Calculated properties

Cu$_2$CdSnTe$_3$Se (space group Cm), electrons / r2SCAN + spin-orbit coupling (remark: The undoped crystal's own electrons and holes change the coefficient by 10 μV/K or more up to 10¹⁹ per cm³ at 300 K, up to 10¹⁹ at 600 K and up to 10²⁰ at 900 K, and the second set's often at heavier doping and lower temperature too. Those values hang on the gap, and on giving electrons and holes the same relaxation time. r2SCAN usually makes a gap too narrow. HSE06 gives these bands a gap of 0.51 eV) / Seebeck coefficient at 300 K and a carrier concentration of 1e+18 cm⁻³ -83 uV/K / Seebeck coefficient at 300 K and a carrier concentration of 1e+19 cm⁻³ -124 uV/K / Seebeck coefficient at 300 K and a carrier concentration of 1e+20 cm⁻³ -50 uV/K
Cu2GeS3 (space group Imm2), electrons / r2SCAN + spin-orbit coupling (remark: The undoped crystal's own electrons and holes change the coefficient by 10 μV/K or more up to 10¹⁹ per cm³ at 300 K, up to 10²⁰ at 600 K and up to 10²⁰ at 900 K, and the second set's often at heavier doping and lower temperature too. Those values hang on the overlap, and on giving electrons and holes the same relaxation time. r2SCAN can close a real gap. HSE06 gives these bands a gap of 0.65 eV) / Seebeck coefficient at 300 K and a carrier concentration of 1e+18 cm⁻³ -8 uV/K / Seebeck coefficient at 300 K and a carrier concentration of 1e+19 cm⁻³ -29 uV/K / Seebeck coefficient at 300 K and a carrier concentration of 1e+20 cm⁻³ -90 uV/K / Seebeck coefficient at 300 K and a carrier concentration of 1e+21 cm⁻³ -31 uV/K
Ga3AlP4 (space group P-43m), electrons / r2SCAN + spin-orbit coupling / Seebeck coefficient at 300 K and a carrier concentration of 1e+18 cm⁻³ -517 uV/K / Seebeck coefficient at 300 K and a carrier concentration of 1e+19 cm⁻³ -321 uV/K / Seebeck coefficient at 300 K and a carrier concentration of 1e+20 cm⁻³ -143 uV/K / Seebeck coefficient at 300 K and a carrier concentration of 1e+21 cm⁻³ -49 uV/K
CaHfO3 (space group R-3c), holes / HSE06 + spin-orbit coupling / Seebeck coefficient at 300 K and a carrier concentration of 1e+18 cm⁻³ 482 uV/K / Seebeck coefficient at 300 K and a carrier concentration of 1e+19 cm⁻³ 289 uV/K / Seebeck coefficient at 300 K and a carrier concentration of 1e+20 cm⁻³ 137 uV/K / Seebeck coefficient at 300 K and a carrier concentration of 1e+21 cm⁻³ 120 uV/K
Ga$_7$BN$_8$ (space group Cm), holes / r2SCAN + spin-orbit coupling / Seebeck coefficient at 300 K and a carrier concentration of 1e+18 cm⁻³ 625 uV/K / Seebeck coefficient at 300 K and a carrier concentration of 1e+19 cm⁻³ 427 uV/K / Seebeck coefficient at 300 K and a carrier concentration of 1e+20 cm⁻³ 235 uV/K / Seebeck coefficient at 300 K and a carrier concentration of 1e+21 cm⁻³ 88 uV/K
SrGa$_2$SiO$_6$ (space group C2/c), electrons / HSE06 + spin-orbit coupling / Seebeck coefficient at 300 K and a carrier concentration of 1e+18 cm⁻³ -386 uV/K / Seebeck coefficient at 300 K and a carrier concentration of 1e+19 cm⁻³ -197 uV/K / Seebeck coefficient at 300 K and a carrier concentration of 1e+20 cm⁻³ -60 uV/K
MgS (space group R3m), electrons / HSE06 + spin-orbit coupling / Seebeck coefficient at 300 K and a carrier concentration of 1e+20 cm⁻³ -39 uV/K
LaScGe$_2$O$_7$ (space group C2), holes / r2SCAN + spin-orbit coupling / Seebeck coefficient at 300 K and a carrier concentration of 1e+18 cm⁻³ 685 uV/K / Seebeck coefficient at 300 K and a carrier concentration of 1e+19 cm⁻³ 487 uV/K / Seebeck coefficient at 300 K and a carrier concentration of 1e+20 cm⁻³ 293 uV/K / Seebeck coefficient at 300 K and a carrier concentration of 1e+21 cm⁻³ 125 uV/K
LaCuMgSe$_3$ (space group P2$_1$/m), electrons / HSE06 + spin-orbit coupling / Seebeck coefficient at 300 K and a carrier concentration of 1e+18 cm⁻³ -417 uV/K / Seebeck coefficient at 300 K and a carrier concentration of 1e+19 cm⁻³ -224 uV/K / Seebeck coefficient at 300 K and a carrier concentration of 1e+20 cm⁻³ -73 uV/K
SrMg2O3 (space group Immm), holes / r2SCAN + spin-orbit coupling / Seebeck coefficient at 300 K and a carrier concentration of 1e+18 cm⁻³ 519 uV/K / Seebeck coefficient at 300 K and a carrier concentration of 1e+19 cm⁻³ 323 uV/K / Seebeck coefficient at 300 K and a carrier concentration of 1e+20 cm⁻³ 145 uV/K / Seebeck coefficient at 300 K and a carrier concentration of 1e+21 cm⁻³ 59 uV/K
BaCuBi (space group P6$_3$/mmc), electrons / r2SCAN + spin-orbit coupling (remark: The undoped crystal's own electrons and holes change the coefficient by 10 μV/K or more up to 10²⁰ per cm³ at 300 K, up to 10²¹ at 600 K and up to 10²¹ at 900 K, and the second set's often at heavier doping and lower temperature too. Those values hang on the overlap, and on giving electrons and holes the same relaxation time. r2SCAN can close a real gap) / Seebeck coefficient at 300 K and a carrier concentration of 1e+18 cm⁻³ -21 uV/K / Seebeck coefficient at 300 K and a carrier concentration of 1e+19 cm⁻³ -23 uV/K / Seebeck coefficient at 300 K and a carrier concentration of 1e+20 cm⁻³ -36 uV/K / Seebeck coefficient at 300 K and a carrier concentration of 1e+21 cm⁻³ -53 uV/K
CaAl$_2$Te$_4$ (space group P4/nbm), electrons / HSE06 + spin-orbit coupling / Seebeck coefficient at 300 K and a carrier concentration of 1e+18 cm⁻³ -326 uV/K / Seebeck coefficient at 300 K and a carrier concentration of 1e+19 cm⁻³ -150 uV/K / Seebeck coefficient at 300 K and a carrier concentration of 1e+20 cm⁻³ -67 uV/K
CsAu$_3$S$_2$ (space group P$\bar{3}$m1), holes / r2SCAN + spin-orbit coupling / Seebeck coefficient at 300 K and a carrier concentration of 1e+18 cm⁻³ 501 uV/K / Seebeck coefficient at 300 K and a carrier concentration of 1e+19 cm⁻³ 305 uV/K / Seebeck coefficient at 300 K and a carrier concentration of 1e+20 cm⁻³ 129 uV/K / Seebeck coefficient at 300 K and a carrier concentration of 1e+21 cm⁻³ 37 uV/K
SrGe$_6$N$_8$ (space group Imm2), electrons / HSE06 + spin-orbit coupling / Seebeck coefficient at 300 K and a carrier concentration of 1e+18 cm⁻³ -552 uV/K / Seebeck coefficient at 300 K and a carrier concentration of 1e+19 cm⁻³ -354 uV/K / Seebeck coefficient at 300 K and a carrier concentration of 1e+20 cm⁻³ -166 uV/K / Seebeck coefficient at 300 K and a carrier concentration of 1e+21 cm⁻³ -56 uV/K
BaSrMg$_2$F$_8$ (space group I$\bar{4}$), electrons / r2SCAN + spin-orbit coupling / Seebeck coefficient at 300 K and a carrier concentration of 1e+18 cm⁻³ -413 uV/K / Seebeck coefficient at 300 K and a carrier concentration of 1e+19 cm⁻³ -221 uV/K / Seebeck coefficient at 300 K and a carrier concentration of 1e+20 cm⁻³ -73 uV/K
C$_4$H$_6$FKN$_2$O$_6$S (space group P$\bar{1}$), electrons / HSE06 + spin-orbit coupling (remark: The electrons are so heavy that they may hop rather than move in bands, which the calculation assumes) / Seebeck coefficient at 300 K and a carrier concentration of 1e+18 cm⁻³ -732 uV/K / Seebeck coefficient at 300 K and a carrier concentration of 1e+19 cm⁻³ -533 uV/K / Seebeck coefficient at 300 K and a carrier concentration of 1e+20 cm⁻³ -334 uV/K / Seebeck coefficient at 300 K and a carrier concentration of 1e+21 cm⁻³ -127 uV/K
Y$_2$Cu$_2$O$_2$SeS (space group P4mm), holes / r2SCAN + spin-orbit coupling / Seebeck coefficient at 300 K and a carrier concentration of 1e+18 cm⁻³ 599 uV/K / Seebeck coefficient at 300 K and a carrier concentration of 1e+19 cm⁻³ 404 uV/K / Seebeck coefficient at 300 K and a carrier concentration of 1e+20 cm⁻³ 222 uV/K / Seebeck coefficient at 300 K and a carrier concentration of 1e+21 cm⁻³ 80 uV/K
davanite (K$_2$TiSi$_6$O$_{15}$), electrons / HSE06 + spin-orbit coupling (remark: The electrons are so heavy that they may hop rather than move in bands, which the calculation assumes) / Seebeck coefficient at 300 K and a carrier concentration of 1e+18 cm⁻³ -748 uV/K / Seebeck coefficient at 300 K and a carrier concentration of 1e+19 cm⁻³ -550 uV/K / Seebeck coefficient at 300 K and a carrier concentration of 1e+20 cm⁻³ -351 uV/K / Seebeck coefficient at 300 K and a carrier concentration of 1e+21 cm⁻³ -149 uV/K
paraelectric SbSI (space group Pnma), electrons / r2SCAN + spin-orbit coupling / Seebeck coefficient at 300 K and a carrier concentration of 1e+18 cm⁻³ -534 uV/K / Seebeck coefficient at 300 K and a carrier concentration of 1e+19 cm⁻³ -336 uV/K / Seebeck coefficient at 300 K and a carrier concentration of 1e+20 cm⁻³ -148 uV/K / Seebeck coefficient at 300 K and a carrier concentration of 1e+21 cm⁻³ -25 uV/K
Au$_3$NbTe$_2$Se$_2$ (space group Cmm2), holes / r2SCAN + spin-orbit coupling (remark: The undoped crystal's own electrons and holes change the coefficient by 10 μV/K or more up to 10¹⁸ per cm³ at 900 K, and the second set's often at heavier doping and lower temperature too. Those values hang on the gap, and on giving electrons and holes the same relaxation time. r2SCAN usually makes a gap too narrow. HSE06 gives these bands a gap of 1.46 eV) / Seebeck coefficient at 300 K and a carrier concentration of 1e+18 cm⁻³ 359 uV/K / Seebeck coefficient at 300 K and a carrier concentration of 1e+19 cm⁻³ 177 uV/K / Seebeck coefficient at 300 K and a carrier concentration of 1e+20 cm⁻³ 81 uV/K / Seebeck coefficient at 300 K and a carrier concentration of 1e+21 cm⁻³ 47 uV/K
Mg$_2$C (space group Fm$\bar{3}$m), holes / r2SCAN + spin-orbit coupling (remark: The undoped crystal's own electrons and holes change the coefficient by 10 μV/K or more up to 10¹⁸ per cm³ at 900 K, and the second set's often at heavier doping and lower temperature too. Those values hang on the gap, and on giving electrons and holes the same relaxation time. r2SCAN usually makes a gap too narrow. HSE06 gives these bands a gap of 1.39 eV) / Seebeck coefficient at 300 K and a carrier concentration of 1e+18 cm⁻³ 693 uV/K / Seebeck coefficient at 300 K and a carrier concentration of 1e+19 cm⁻³ 495 uV/K / Seebeck coefficient at 300 K and a carrier concentration of 1e+20 cm⁻³ 298 uV/K / Seebeck coefficient at 300 K and a carrier concentration of 1e+21 cm⁻³ 114 uV/K
F6 Rb2 Th1 (space group P-62m, hexagonal), n-type conduction / HSE06 + spin-orbit coupling / Seebeck coefficient at 300 K and a carrier concentration of 1e+18 cm⁻³ -463 uV/K / Seebeck coefficient at 300 K and a carrier concentration of 1e+19 cm⁻³ -269 uV/K / Seebeck coefficient at 300 K and a carrier concentration of 1e+20 cm⁻³ -104 uV/K / Seebeck coefficient at 300 K and a carrier concentration of 1e+21 cm⁻³ -17 uV/K
Sr4HfO6 (space group R-3c), holes / r2SCAN + spin-orbit coupling (remark: The holes are so heavy that they may hop rather than move in bands, which the calculation assumes) / Seebeck coefficient at 300 K and a carrier concentration of 1e+18 cm⁻³ 715 uV/K / Seebeck coefficient at 300 K and a carrier concentration of 1e+19 cm⁻³ 518 uV/K / Seebeck coefficient at 300 K and a carrier concentration of 1e+20 cm⁻³ 326 uV/K / Seebeck coefficient at 300 K and a carrier concentration of 1e+21 cm⁻³ 160 uV/K
SrSi(AsO$_4$)$_2$ (space group C2/m), electrons / r2SCAN + spin-orbit coupling / Seebeck coefficient at 300 K and a carrier concentration of 1e+18 cm⁻³ -398 uV/K / Seebeck coefficient at 300 K and a carrier concentration of 1e+19 cm⁻³ -208 uV/K / Seebeck coefficient at 300 K and a carrier concentration of 1e+20 cm⁻³ -66 uV/K
C$_{14}$H$_{24}$Ag$_2$F$_4$O$_4$S$_4$ (space group P$\bar{1}$), electrons / HSE06 + spin-orbit coupling (remark: The electrons are so heavy that they may hop rather than move in bands, which the calculation assumes) / Seebeck coefficient at 300 K and a carrier concentration of 1e+18 cm⁻³ -676 uV/K / Seebeck coefficient at 300 K and a carrier concentration of 1e+19 cm⁻³ -477 uV/K / Seebeck coefficient at 300 K and a carrier concentration of 1e+20 cm⁻³ -280 uV/K / Seebeck coefficient at 300 K and a carrier concentration of 1e+21 cm⁻³ -81 uV/K
CdSnAsP (space group Cc), electrons / r2SCAN + spin-orbit coupling (remark: The undoped crystal's own electrons and holes change the coefficient by 10 μV/K or more up to 10¹⁸ per cm³ at 900 K, and the second set's often at heavier doping and lower temperature too. Those values hang on the gap, and on giving electrons and holes the same relaxation time. r2SCAN usually makes a gap too narrow. HSE06 gives these bands a gap of 0.74 eV) / Seebeck coefficient at 300 K and a carrier concentration of 1e+18 cm⁻³ -123 uV/K / Seebeck coefficient at 300 K and a carrier concentration of 1e+19 cm⁻³ -41 uV/K
Ba3ZrTi2O9 (space group P-3m1), electrons / r2SCAN + spin-orbit coupling / Seebeck coefficient at 300 K and a carrier concentration of 1e+18 cm⁻³ -619 uV/K / Seebeck coefficient at 300 K and a carrier concentration of 1e+19 cm⁻³ -422 uV/K / Seebeck coefficient at 300 K and a carrier concentration of 1e+20 cm⁻³ -234 uV/K / Seebeck coefficient at 300 K and a carrier concentration of 1e+21 cm⁻³ -89 uV/K
CaIr2P2 (space group P3221), electrons / HSE06 + spin-orbit coupling / Seebeck coefficient at 300 K and a carrier concentration of 1e+18 cm⁻³ -587 uV/K / Seebeck coefficient at 300 K and a carrier concentration of 1e+19 cm⁻³ -390 uV/K / Seebeck coefficient at 300 K and a carrier concentration of 1e+20 cm⁻³ -206 uV/K / Seebeck coefficient at 300 K and a carrier concentration of 1e+21 cm⁻³ -76 uV/K
MgAl2H8 (space group P-3m1), electrons / HSE06 + spin-orbit coupling / Seebeck coefficient at 300 K and a carrier concentration of 1e+18 cm⁻³ -542 uV/K / Seebeck coefficient at 300 K and a carrier concentration of 1e+19 cm⁻³ -345 uV/K / Seebeck coefficient at 300 K and a carrier concentration of 1e+20 cm⁻³ -157 uV/K / Seebeck coefficient at 300 K and a carrier concentration of 1e+21 cm⁻³ -37 uV/K
NaInS$_2$ (space group R$\bar{3}$m), holes / HSE06 + spin-orbit coupling / Seebeck coefficient at 300 K and a carrier concentration of 1e+18 cm⁻³ 693 uV/K / Seebeck coefficient at 300 K and a carrier concentration of 1e+19 cm⁻³ 495 uV/K / Seebeck coefficient at 300 K and a carrier concentration of 1e+20 cm⁻³ 299 uV/K / Seebeck coefficient at 300 K and a carrier concentration of 1e+21 cm⁻³ 121 uV/K
Ca$_2$MgMoN$_4$ (space group Pmn2$_1$), holes / r2SCAN + spin-orbit coupling / Seebeck coefficient at 300 K and a carrier concentration of 1e+18 cm⁻³ 631 uV/K / Seebeck coefficient at 300 K and a carrier concentration of 1e+19 cm⁻³ 433 uV/K / Seebeck coefficient at 300 K and a carrier concentration of 1e+20 cm⁻³ 239 uV/K / Seebeck coefficient at 300 K and a carrier concentration of 1e+21 cm⁻³ 83 uV/K
β-Cd$_3$TeO$_6$, holes / HSE06 + spin-orbit coupling / Seebeck coefficient at 300 K and a carrier concentration of 1e+18 cm⁻³ 756 uV/K / Seebeck coefficient at 300 K and a carrier concentration of 1e+19 cm⁻³ 557 uV/K / Seebeck coefficient at 300 K and a carrier concentration of 1e+20 cm⁻³ 359 uV/K / Seebeck coefficient at 300 K and a carrier concentration of 1e+21 cm⁻³ 163 uV/K